Relaxed structures from a DFT study of La on Al's site in a stack of amorphous Al2O3 between TiN(001) electrodes with 5.2 more O per nm²

They can include metastable forms and reference structures, such as a clean host or a free molecule. Learned potentials proposed many of the starting structures, and made any amorphous part.

A periodic cell (Al67LaN65O114Ti65), relaxed in HSE06:
312
Lattice="10.79 0 0 0 10.79 0 0.1492 -0.0123 27.499" pbc="T T T"
Ti 8.84 4.128 0.041
N 0.986 0.527 0.144
N 9.316 2.169 0.142
N 6.83 3.809 0.149
N 0.189 4.598 0.126
Ti 2.32 5.007 0.08
N 4.338 5.441 0.117
N 8.486 6.343 0.134
Ti 10.633 6.83 0.104
Ti 8.072 8.469 0.073
N 5.167 1.305 0.16
N 2.687 2.971 0.155
N 1.839 7.142 0.249
N 5.956 7.935 0.206
N 10.129 8.816 0.195
N 3.499 9.607 0.211
N 7.644 10.438 0.157
N 8.891 4.231 2.13
N 6.401 5.889 2.147
N 9.719 0.092 2.164
Ti 0.956 0.523 2.231
N 3.09 0.91 2.202
Ti 5.193 1.359 2.213
N 7.231 1.734 2.189
Ti 9.286 2.087 2.229
N 0.599 2.568 2.169
Ti 2.737 2.956 2.235
N 4.749 3.382 2.198
Ti 6.753 3.813 2.221
Ti 0.202 4.576 2.22
N 2.264 5.041 2.176
Ti 4.358 5.426 2.249
Ti 8.445 6.343 2.211
N 10.558 6.723 2.186
N 3.909 7.541 2.206
Ti 5.917 7.935 2.233
N 8.055 8.389 2.168
N 1.43 9.23 2.203
Ti 3.465 9.652 2.247
N 5.569 10.034 2.208
Ti 7.687 10.454 2.239
Ti 1.902 7.148 2.26
Ti 10.169 8.891 2.261
Ti 9.725 0.11 4.307
N 1.014 0.498 4.31
Ti 3.107 0.865 4.332
N 5.159 1.322 4.296
Ti 7.223 1.738 4.321
N 9.315 2.158 4.3
Ti 0.602 2.618 4.32
N 2.664 2.983 4.305
Ti 4.73 3.365 4.347
N 6.822 3.808 4.307
Ti 8.939 4.238 4.291
N 0.181 4.65 4.296
Ti 2.2 5.083 4.295
N 4.328 5.474 4.328
Ti 6.439 5.88 4.297
N 8.479 6.307 4.296
Ti 10.526 6.674 4.277
N 1.833 7.14 4.325
Ti 3.934 7.595 4.346
N 5.995 7.967 4.309
Ti 8.038 8.385 4.284
N 10.133 8.799 4.324
Ti 1.449 9.186 4.312
N 3.497 9.619 4.312
Ti 5.551 10.056 4.324
N 7.649 10.466 4.316
N 9.73 0.081 6.445
Ti 0.956 0.473 6.396
N 3.08 0.908 6.446
Ti 5.197 1.349 6.369
N 7.247 1.731 6.441
Ti 9.305 2.108 6.382
Ti 2.682 2.99 6.379
Ti 6.792 3.852 6.409
N 8.903 4.241 6.436
Ti 0.182 4.665 6.363
N 2.235 5.063 6.444
Ti 4.324 5.457 6.43
N 6.418 5.907 6.444
Ti 8.498 6.38 6.374
N 10.544 6.728 6.405
Ti 1.8 7.145 6.415
Ti 5.996 7.946 6.372
N 8.067 8.391 6.447
Ti 10.153 8.827 6.426
N 1.418 9.215 6.443
Ti 3.449 9.63 6.369
N 5.582 10.038 6.427
Ti 7.727 10.42 6.386
N 0.592 2.58 6.45
N 4.74 3.393 6.465
N 3.913 7.558 6.462
N 1.042 0.505 8.437
N 5.15 1.326 8.425
N 9.332 2.159 8.428
N 2.661 2.97 8.443
N 6.836 3.807 8.427
N 8.467 6.355 8.448
N 1.795 7.139 8.421
N 6.021 7.973 8.449
N 3.498 9.62 8.448
N 0.151 4.685 8.507
N 4.324 5.489 8.461
N 10.119 8.813 8.486
N 7.678 10.467 8.479
Ti 3.061 0.859 8.618
Ti 7.267 1.685 8.622
Ti 4.664 3.29 8.573
Ti 8.947 4.213 8.589
Ti 6.512 5.956 8.612
Ti 3.957 7.633 8.591
Ti 5.563 10.056 8.642
Ti 0.616 2.594 8.658
Ti 2.147 5.117 8.68
Ti 8.021 8.47 8.819
Ti 1.436 9.165 8.78
Ti 9.814 0.113 8.857
Ti 10.432 6.77 8.924
O 7.192 1.947 10.399
O 4.849 3.577 10.398
O 2.469 5.183 10.423
O 6.313 5.588 10.377
O 3.957 7.316 10.431
O 5.575 10.024 10.445
O 10.073 0.173 10.517
O 3.101 0.943 10.525
O 8.661 4.143 10.458
O 1.62 8.967 10.466
O 0.57 2.674 10.556
Al 4.39 5.513 10.56
O 10.143 6.926 10.631
Al 6.773 3.789 10.715
O 7.96 8.57 10.72
Al 9.984 3.502 11.474
Al 2.707 8.075 11.52
Al 4.412 0.198 11.609
Al 1.994 1.94 11.594
Al 9.297 7.99 11.805
Al 6.912 9.734 11.801
Al 7.339 1.547 12.193
O 2.668 3.452 12.163
Al 1.804 5.021 12.238
O 3.67 9.418 12.232
O 4.599 5.23 12.28
O 8.297 10.759 12.265
Al 10.126 0.075 12.371
O 9.044 2.361 12.436
O 6.378 3.155 12.407
O 5.987 0.373 12.475
Al 4.49 3.377 12.532
O 0.068 4.617 12.482
O 2.058 6.767 12.464
O 10.46 9.105 12.538
O 1.014 0.962 12.671
O 4.017 1.563 12.789
O 6.252 8.672 13.087
O 8.694 7.77 13.489
Al 4.61 8.926 13.633
Al 5.143 5.687 13.87
O 4.392 7.274 14.1
O 9.995 0.583 14.206
Al 9.242 2.5 14.192
Al 10.402 8.328 14.221
O 1.785 4.705 14.29
O 4.435 4.065 14.399
O 8.907 4.266 14.438
O 6.741 6.124 14.438
Al 4.069 1.101 14.504
Al 0.926 1.333 14.47
Al 10.716 4.676 14.48
Al 7.184 7.99 14.452
O 1.374 8.794 14.482
O 0.085 2.847 14.7
O 10.629 6.562 14.735
O 2.605 2.005 14.783
O 3.86 10.134 14.768
La 2.348 6.785 14.935
O 7.909 1.648 14.958
Al 2.873 3.65 15.2
O 7.361 9.775 15.268
Al 7.825 5.163 15.436
Al 8.829 10.753 15.39
Al 2.261 9.752 15.576
O 9.773 9.131 15.7
O 5.11 1.59 15.842
O 1.316 0.343 15.936
Al 6.688 2.314 15.953
O 6.025 7.998 16.134
O 6.906 4.013 16.425
O 10.634 4.744 16.515
O 8.519 6.336 16.541
Al 10.381 6.499 16.566
O 4.191 5.705 16.681
O 1.26 6.934 16.866
Al 6.765 9.422 16.881
O 2.397 3.727 16.973
O 2.817 8.914 17.026
O 8.985 0.29 17.19
Al 5.3 6.885 17.228
Al 9.692 9.341 17.483
Al 0.689 3.717 17.593
Al 1.304 0.688 17.703
O 6.826 1.817 17.671
O 0.153 2.042 17.688
Al 5.053 1.387 17.788
O 3.297 0.713 17.873
O 5.56 10.271 17.879
Al 3.628 4.631 17.972
O 10.007 7.598 18.042
O 7.963 8.801 17.981
Al 2.281 7.407 18.134
O 0.444 9.969 18.075
O 4.827 3.273 18.22
Al 6.906 3.529 18.215
Al 8.204 7.007 18.179
Al 3.973 9.547 18.161
Al 9.28 1.643 18.353
O 8.723 3.387 18.446
O 6.507 6.42 18.449
O 4.279 7.712 18.502
O 2.421 5.727 18.802
O 0.354 3.99 19.414
O 1.489 0.704 19.59
O 9.072 6.12 19.595
O 1.375 7.976 19.565
Al 3.204 1.008 19.703
Al 9.401 4.393 19.737
O 5.027 1.262 19.792
Al 0.886 9.78 19.813
O 6.643 3.781 19.915
O 4.482 5.197 19.9
Al 5.441 6.843 19.943
Al 10.418 7.434 19.861
O 3.731 9.941 19.892
O 9.258 1.187 20.107
O 3.052 2.765 20.214
Al 4.888 3.283 20.19
O 9.98 9.216 20.227
O 6.183 8.508 20.344
Al 5.619 10.275 20.319
Al 2.997 6.015 20.453
Al 1.498 3.436 20.691
Al 8.805 10.315 21.086
O 7.076 0.15 21.227
O 3.754 7.423 21.161
O 6.55 6.198 21.327
O 8.88 3.843 21.361
O 1.916 5.026 21.398
O 1.652 9.788 21.455
Al 6.916 4.391 21.566
O 10.666 6.833 21.634
Al 3.363 9.12 21.648
Al 9.62 2.103 21.715
Al 6.877 7.859 21.848
O 0.544 2.618 21.914
O 5.378 3.411 21.963
O 4.917 10.001 22.004
O 8.413 8.672 22.083
O 9.825 0.318 22.364
Al 0.905 5.761 22.597
Al 6.023 0.35 22.742
Al 9.717 7.764 22.831
Al 0.627 10.43 22.753
O 7.286 4.623 23.32
O 4.707 1.322 23.458
O 9.031 2.447 23.459
O 2.779 3.394 23.518
O 0.184 8.846 23.495
O 3.006 9.412 23.503
O 1.589 0.873 23.584
Al 4.511 3.276 23.576
O 1.993 6.712 23.629
O 6.385 7.719 23.564
Al 1.237 2.668 23.674
Al 9.007 4.306 23.687
O 0.138 4.544 23.657
O 9.042 6.42 23.745
O 4.669 5.254 23.828
O 7.332 10.603 23.845
Al 3.268 0.353 24.015
Al 6.27 5.932 23.992
Al 1.767 8.37 24.22
Al 8.555 1.035 24.451
Al 3.256 5.877 24.609
Al 6.956 9.021 24.67
O 4.909 3.284 25.443
O 9.728 0.231 25.503
O 0.695 2.858 25.491
Al 0.345 4.738 25.533
Al 8.765 6.456 25.53
O 7.476 1.77 25.641
O 9.204 4.513 25.568
O 6.912 5.999 25.641
O 3.831 7.265 25.575
O 8.238 8.267 25.647
O 3.26 0.741 25.699
O 2.155 5.071 25.721
O 5.697 9.697 25.667
O 10.639 6.532 25.788
O 1.569 9.059 25.769
Ti 4.913 3.341 27.133
Ti 9.875 0.096 27.239
Ti 7.355 1.691 27.345
Ti 0.766 2.508 27.311
Ti 4.01 7.526 27.301
Ti 3.253 0.89 27.392
Ti 5.663 9.981 27.385
Ti 6.503 5.902 27.472
Ti 1.586 9.245 27.466

A periodic cell (Al68N65O114Ti65), relaxed in HSE06:
312
Lattice="10.79 0 0 0 10.79 0 0.1492 -0.0123 27.499" pbc="T T T"
Ti 8.847 4.132 0.045
N 0.986 0.527 0.15
N 0.19 4.597 0.134
Ti 2.315 5.01 0.093
N 4.337 5.441 0.129
N 8.486 6.342 0.146
Ti 10.629 6.824 0.117
Ti 8.073 8.47 0.082
N 5.164 1.307 0.169
N 9.317 2.172 0.152
N 2.683 2.97 0.165
N 6.827 3.812 0.16
N 5.953 7.935 0.217
N 10.129 8.817 0.207
N 3.498 9.609 0.219
N 7.642 10.441 0.17
N 1.837 7.142 0.264
N 8.886 4.232 2.143
N 9.713 0.094 2.184
Ti 0.953 0.518 2.244
N 3.084 0.912 2.215
Ti 5.185 1.365 2.227
N 7.226 1.736 2.205
Ti 9.284 2.095 2.245
N 0.593 2.57 2.191
N 4.742 3.382 2.219
Ti 6.751 3.815 2.236
Ti 0.195 4.581 2.24
N 2.259 5.043 2.195
N 6.395 5.891 2.162
Ti 8.437 6.34 2.228
N 10.552 6.725 2.203
N 3.904 7.543 2.226
Ti 5.909 7.934 2.249
N 8.049 8.389 2.183
N 1.426 9.232 2.216
N 5.563 10.036 2.226
Ti 2.728 2.948 2.252
Ti 4.357 5.423 2.265
Ti 1.895 7.16 2.278
Ti 10.168 8.888 2.277
Ti 3.457 9.661 2.26
Ti 7.679 10.455 2.256
Ti 9.71 0.117 4.329
N 1.004 0.502 4.33
N 5.148 1.325 4.32
Ti 7.21 1.733 4.342
N 9.304 2.16 4.322
Ti 0.594 2.623 4.343
N 2.656 2.987 4.327
N 6.812 3.811 4.33
Ti 8.932 4.233 4.312
N 0.171 4.651 4.32
Ti 2.19 5.083 4.317
N 4.318 5.477 4.35
Ti 6.426 5.889 4.319
N 8.469 6.309 4.318
Ti 10.519 6.673 4.298
N 1.823 7.142 4.347
N 5.985 7.969 4.33
Ti 8.025 8.396 4.306
N 10.122 8.803 4.344
Ti 1.435 9.188 4.334
N 3.487 9.621 4.333
Ti 5.547 10.053 4.344
N 7.639 10.47 4.338
Ti 3.1 0.873 4.354
Ti 4.719 3.374 4.372
Ti 3.925 7.593 4.369
Ti 0.945 0.472 6.421
Ti 5.181 1.357 6.402
Ti 9.29 2.117 6.41
Ti 2.674 2.987 6.407
Ti 6.777 3.857 6.437
Ti 0.168 4.674 6.391
Ti 8.478 6.378 6.403
N 10.529 6.731 6.431
Ti 1.788 7.154 6.439
Ti 5.978 7.945 6.399
Ti 10.137 8.826 6.45
Ti 3.437 9.64 6.397
Ti 7.705 10.423 6.411
N 9.713 0.085 6.468
N 3.068 0.913 6.474
N 7.232 1.735 6.47
N 0.58 2.584 6.475
N 4.727 3.398 6.5
N 8.891 4.244 6.464
N 2.222 5.066 6.474
Ti 4.315 5.456 6.456
N 6.402 5.91 6.475
N 3.898 7.561 6.49
N 8.048 8.394 6.473
N 1.405 9.218 6.469
N 5.565 10.041 6.454
N 1.779 7.141 8.45
N 1.026 0.507 8.464
N 5.134 1.333 8.462
N 9.316 2.166 8.455
N 2.652 2.978 8.481
N 6.819 3.817 8.468
N 0.138 4.691 8.541
N 4.309 5.495 8.498
N 8.445 6.355 8.477
N 5.997 7.973 8.485
N 10.096 8.817 8.51
N 3.478 9.623 8.474
N 7.652 10.47 8.513
Ti 4.646 3.318 8.626
Ti 8.934 4.212 8.624
Ti 3.938 7.623 8.63
Ti 3.053 0.865 8.66
Ti 7.238 1.686 8.658
Ti 0.611 2.596 8.691
Ti 2.138 5.127 8.726
Ti 6.486 5.954 8.659
Ti 5.541 10.05 8.702
Ti 1.416 9.173 8.792
Ti 9.787 0.121 8.876
Ti 7.985 8.475 8.852
Ti 10.408 6.778 8.952
O 7.174 1.947 10.435
O 6.289 5.6 10.441
O 10.016 0.193 10.541
O 4.827 3.616 10.461
O 8.661 4.146 10.5
O 2.457 5.211 10.486
O 3.908 7.324 10.484
O 1.57 8.973 10.484
O 5.51 9.984 10.502
O 3.096 0.93 10.562
O 0.588 2.669 10.583
Al 4.389 5.535 10.676
O 10.102 6.944 10.658
Al 6.764 3.791 10.768
O 7.877 8.563 10.764
Al 10.007 3.497 11.49
Al 2.638 8.09 11.548
Al 4.362 0.157 11.692
Al 2.02 1.936 11.651
Al 9.235 8.01 11.811
Al 6.818 9.682 11.906
Al 7.31 1.518 12.227
O 2.665 3.454 12.241
Al 1.864 5.044 12.28
O 3.592 9.384 12.312
O 8.245 10.715 12.334
Al 10.081 0.121 12.384
O 9.065 2.322 12.427
O 6.364 3.14 12.448
O 4.498 5.292 12.425
O 5.95 0.361 12.511
O 0.126 4.601 12.501
O 10.412 9.13 12.535
Al 4.49 3.383 12.63
O 1.966 6.82 12.564
O 1.013 0.949 12.689
O 3.955 1.53 12.847
O 6.042 8.592 13.192
O 8.614 7.781 13.492
Al 4.386 8.79 13.78
Al 4.856 5.702 14.144
O 10.002 0.631 14.221
Al 9.257 2.526 14.184
Al 10.379 8.353 14.166
O 1.899 4.998 14.347
O 4.436 3.956 14.447
O 8.92 4.305 14.386
Al 10.752 4.7 14.423
O 3.831 7.199 14.381
O 1.435 8.625 14.421
Al 0.943 1.346 14.482
O 6.553 6.143 14.506
Al 1.931 6.876 14.501
Al 7.115 7.991 14.489
Al 3.991 1.099 14.581
O 0.126 2.898 14.646
O 10.704 6.587 14.562
O 2.565 2.084 14.84
O 3.795 10.12 14.83
O 7.912 1.666 14.931
Al 2.846 3.758 15.238
O 7.39 9.768 15.272
Al 7.783 5.181 15.36
Al 8.829 10.774 15.37
O 9.837 9.156 15.644
Al 2.227 9.609 15.583
O 1.338 0.266 15.877
O 5.125 1.539 15.853
Al 6.681 2.31 15.93
O 5.997 8.049 16.109
O 6.953 4.002 16.394
O 8.599 6.367 16.383
Al 10.539 6.517 16.411
O 1.544 6.888 16.352
O 10.713 4.773 16.462
O 4.38 5.562 16.601
Al 6.813 9.421 16.897
O 2.428 3.709 16.995
O 2.771 8.968 17.121
O 8.998 0.271 17.167
Al 5.357 6.835 17.157
Al 9.752 9.328 17.424
O 6.857 1.806 17.648
O 0.193 2.031 17.625
Al 0.726 3.718 17.566
Al 1.37 0.676 17.653
Al 5.08 1.378 17.783
O 3.329 0.744 17.857
Al 3.695 4.627 17.928
Al 2.249 7.371 17.864
O 10.199 7.544 17.886
O 8.066 8.734 17.916
O 5.613 10.245 17.928
O 0.469 9.976 18.035
Al 8.303 6.948 18.054
O 4.87 3.248 18.208
Al 6.929 3.522 18.187
Al 4.031 9.473 18.183
Al 9.321 1.635 18.314
O 8.756 3.38 18.414
O 6.601 6.394 18.366
O 4.365 7.666 18.429
O 2.407 5.753 18.619
O 0.384 3.979 19.377
O 1.443 7.911 19.444
O 9.159 6.122 19.491
O 1.523 0.677 19.561
Al 3.233 1.006 19.677
Al 9.437 4.384 19.701
O 5.056 1.258 19.793
O 4.453 5.226 19.778
Al 10.489 7.404 19.797
Al 0.944 9.747 19.755
O 6.66 3.799 19.887
Al 5.496 6.828 19.858
O 3.771 9.934 19.882
O 9.292 1.178 20.064
O 3.078 2.76 20.198
Al 4.902 3.289 20.157
O 10.025 9.171 20.151
Al 2.954 6.129 20.28
O 6.219 8.503 20.29
Al 5.66 10.275 20.285
Al 1.539 3.459 20.661
Al 8.854 10.295 21.034
O 3.772 7.433 21.111
O 7.121 0.141 21.201
O 8.907 3.847 21.326
O 1.95 5.082 21.292
O 6.576 6.198 21.268
O 1.679 9.73 21.409
Al 6.937 4.4 21.538
O 10.702 6.827 21.592
Al 3.406 9.112 21.622
Al 9.655 2.093 21.68
Al 6.896 7.862 21.806
O 0.572 2.647 21.883
O 5.386 3.444 21.934
O 8.447 8.663 22.033
O 4.97 9.976 21.989
O 9.886 0.305 22.297
Al 0.965 5.761 22.551
Al 6.057 0.347 22.713
Al 0.677 10.417 22.705
Al 9.751 7.758 22.791
O 7.315 4.636 23.292
O 4.732 1.329 23.427
O 9.057 2.439 23.434
O 1.623 0.885 23.537
O 2.79 3.434 23.493
O 6.423 7.717 23.536
O 0.213 8.844 23.468
O 3.022 9.426 23.483
Al 1.255 2.681 23.646
Al 4.525 3.296 23.551
O 0.17 4.558 23.631
O 2.021 6.71 23.617
Al 9.037 4.312 23.664
O 9.071 6.432 23.732
O 4.697 5.257 23.835
O 7.356 10.61 23.837
Al 3.295 0.363 23.999
Al 6.298 5.936 23.986
Al 1.791 8.372 24.206
Al 8.557 1.055 24.463
Al 3.272 5.871 24.608
Al 6.973 9.023 24.658
O 4.901 3.283 25.44
O 9.727 0.243 25.513
O 0.709 2.864 25.478
Al 0.358 4.747 25.518
Al 8.782 6.463 25.518
O 7.478 1.785 25.649
O 9.222 4.516 25.552
O 6.928 6 25.639
O 3.84 7.261 25.582
O 3.268 0.742 25.689
O 2.166 5.077 25.728
O 8.243 8.268 25.654
O 5.717 9.694 25.668
O 10.647 6.535 25.798
O 1.581 9.048 25.765
Ti 4.907 3.343 27.13
Ti 9.872 0.101 27.249
Ti 0.768 2.514 27.302
Ti 4.01 7.522 27.309
Ti 3.251 0.887 27.387
Ti 7.352 1.696 27.357
Ti 5.666 9.976 27.387
Ti 6.508 5.903 27.475
Ti 1.582 9.24 27.463
